Simulation summary

Q: What does r²SCAN give for ScZnInO4 (R3m) (remark: doubtful: it includes the strain energy of another functional's geometry)?
A: The ΔH_f is -2.4 eV atom⁻¹.

Q: What does PET-OMat-S (machine-learned potential) give for YSc7N8 (C2/m)?
A: The ΔH_f is -1.9 eV atom⁻¹.